Sc_Al in RuAl(100) (Al termination, depth 5.8 Å) by r2SCAN+rVV10 on rescaled rev-vdW-DF2 geometries (remark: the same calculation in rev-vdW-DF2 missed its lab check on pure metals) => Sc_Al defect formation energy with chemical potentials from solid Sc and solid Al 0.36 eV
wurtzite GaN [P63mc], Ir on Ga's site, charge +1, spin 1/2, about Cs symmetry, nucleus: N with 3 Ga at 1.94 to 1.99 Å and 1 Ir at 1.99 Å, 1.99 Å from the atom with the most spin, mean of 2 alike by PBEsol on HSE06 geometries => a_iso(¹⁴N) 13.3 MHz, nitrogen-14 anisotropic hyperfine parameter (A∥ − a)/2 6.03 MHz, ¹⁴N NQCC 1.00 MHz, local spin population from Voronoi analysis 0.122 electrons
Tl-substituted 3C-SiC (F-43m, 1.56% of the C sublattice, dopant concentration 7.6×10²⁰ cm⁻³), neutral dopants on a regular lattice, r2SCAN cell of the dopant-free crystal, SOC off by LAK on r2SCAN geometries (remark: not checked against measurements) => M_rms·V_cell for dopant scattering of holes (q = 0.62 Å⁻¹, states 0.14 eV from E_v) 24 eV Å³
SiH₂I₂(ads) → SiH₂I(ads) + I(ads) on Si-terminated IrSi(011), axes b < a < c, at an F precoverage of 5.1 nm⁻², A = 1.57 nm² by RPBE//rev-vdW-DF2 (remark: it may split as it lands; the reactant is unbound in this method, so this means little) => forward activation barrier from the adsorbed reactant 0.80 eV
an O vacancy near the interface of amorphous La2O3 on amorphous SiO2, 2.4 Å into the amorphous La2O3 from interface 1, at a site bonded to 3 La by HSE06 (remark: one site in one model; a lower electronic state wasn't relaxed; not converged with the cell's size; a broken-symmetry spin state; this method missed its lab check) => U_eff (q = -1) 0.34 eV
interstitial H near the interface of SiO2 on relaxed Si0.25Ge0.75(001), 8.7 Å inside Si₀.₂₅Ge₀.₇₅ from interface 1, neighbours 1 Ge + 1 Si (charge +1) and 1 Si (charge -1) by TASK (remark: one site in one model; its depth differs with its charge; the same calculation in HSE06 missed its lab check) => U_eff (q = 0) -0.27 eV
4H-SiC, silicon-site vanadium, 4H polytype, charge 0, spin 1/2, on the quasi-cubic site of Si, about Cs symmetry, nucleus: C with 3 Si at 1.86 to 1.89 Å and 1 V at 1.95 Å, 1.95 Å from the atom with the most spin, mean of 3 alike by DD-PBE0 on HSE06 geometries => ¹³C Fermi contact term a -16.2 MHz, b(¹³C) (where A∥ = a + 2b) 0.84 MHz, local spin population from Voronoi analysis -0.012 electrons
Ru self-diffusion along the coincidence interface of Ru(0001) with Ti-terminated TiN(111), 16:13 supercell match, relative rotation 13.9°, with the strain (0.3% and 0.3%) applied to TiN by PBEsol (remark: the same calculation in r2SCAN missed its lab check; an idealized interface) => total activation energy for diffusion along [21̄1̄0] 4.21 eV, total activation energy for diffusion along [011̄0] 4.21 eV, change in diffusion activation energy from bulk to boundary (direction of lowest activation energy) -1.36 eV
alpha-Al₂O₃ [No. 167], aluminum-site calcium complexed with aluminum-site calcium, charge-state-specific ground-state geometry by DD-r2SCAN (remark: not checked against measurements) => algebraically smallest eigenvalue of P_ij, the elastic dipole tensor, in the 0 charge state (positive if the crystal expands) 31.0 eV, intermediate eigenvalue of the elastic dipole tensor in charge state 0 (positive for lattice expansion) 42.9 eV, elastic dipole tensor, max. principal value (q = 0, > 0 for expansion) 54.3 eV
wurtzite ZnO [P63mc], As on O's site, net spin 0 μB at charge +5 and 1 μB at charge +4, in a metastable form at charge +5 by r2SCAN + one-dimensional multiphonon theory with HSE06 coupling (remark: it has rearranged away from the named sites; one charge is never the lowest (negative U); the same atoms are lower as another defect; an unsure charge correction; one vibration describes it poorly; from an extrapolated curve; other routes probably dominate; such values missed their lab check badly, and real capture can be far faster) => electron-capture cross section of the +5 charge state at 300 K, direct multiphonon process 3e-15 cm²
I_ad on the Si-terminated tetragonal WSi₂(112) slab already carrying Si adatoms at an areal density of 14.5 nm⁻², A = 1.24 nm² by rev-vdW-DF2 (remark: the search may have missed a lower arrangement of the layer) => d(I_ads–Si_surf), shortest 2.53 Å
(100) surface of β-ZrF₄ with one ZrF₄ unit added, reaction Zr* + F* + NH3(g) → Zr(NH2)* + HF(g) at the added Zr atom (originally bonded to 6 F), cell area 1.54 nm² by rev-vdW-DF2//r2SCAN+rVV10 (remark: not checked against measurements) => reaction energy of ligand uptake 0.71 eV
ZrSiO₄ [No. 141], phosphorus interstitial by r2SCAN (remark: the guest may have taken a host atom's site) => nearest-neighbor P-O distance (charge state +5) 1.49 Å
zinc blende ZnS, silver interstitial, Δμ_i = 0 for all elements, relative to the elemental phases by HSE06 (remark: a lower state may be missing; not checked against measurements) => defect formation energy with E_F halfway between the VBM and CBM 2.37 eV, favored charge state for the Fermi level at the gap center 1 e, defect formation energy of the +1 charge state for E_F at the valence band edge 0.68 eV, defect formation energy of the -1 charge state for E_F at the valence band edge 7.22 eV
hexagonal BN, boron-site carbon complexed with nitrogen-site oxygen, at the measured lattice, charge 0, Cs symmetry, atom: the defect's C, with 2 N as neighbours by r2SCAN => largest wavenumber from the one-atom partial Hessian (rest of the lattice frozen) 894 cm^-1, Einstein wavenumber along the intermediate principal axis (all other atoms fixed) 852 cm^-1, Einstein wavenumber along the softest principal axis (all other atoms fixed) 575 cm^-1
aqueous conversion of [Ni(H2PO4)3(H2O)3]⁻ (octahedral, triplet, ligand bound by 3 phosphoryl O, protonated at phosphoryl O ×6) to [Ni(H2PO4)3(H2O)2]⁻ (octahedral, triplet, ligand bound by 4 phosphoryl O, protonated at phosphoryl O ×6), balanced by liquid water; ligand, in any protonation state: phosphate by r2SCAN-D4/SMD//B3LYP-D4 with no outer waters (remark: not checked against measurements) => standard Gibbs energy difference (products − reactants) at 25 °C 14.3 kJ mol⁻¹